DFT results

We ran DFT-LDA on P substituting for N in Nb8CN4 (space group P4/mmm) (12.5% P) and found that its density of states within about 0.4 eV of the Fermi energy is 0.571 states/eV per atom.
We ran r²SCAN+rVV10 on a Cl_O center (site 1 of 3) in YGaO3 (space group No. 15) (1 in 24) and found that its net μ_spin per cell is 1 μ_B and its maximum local spin moment is 0.074 μ_B.
We ran r²SCAN+SOC on ordered Mg0.25Zn0.75Pd (space group No. 123) and found that its formation energy is -0.63 eV/atom.
We ran r²SCAN+D3(BJ) on Cu2VS4 (space group P-42m) and found that its formation energy is -0.64 eV/atom.
We ran HSE12s on the (010) CsSnF2Br surface (space group No. 8) (3.6 Å film) and found that its EA is 2.19 eV.
We ran AK13 on an Er_Ti center in geikielite (MgTiO3) (1 in 8) and found that its net μ_spin per cell is 4 μ_B and its maximum local spin moment is 3.112 μ_B.
When CdSe (space group No. 136) is calculated with B1WC, the median optical excitation energy is 5.655 eV.
When Sc2VAsO8 (space group No. 119) is calculated with PET-MAD-S 1.6 (machine-learned potential), the compression modulus is 155 GPa.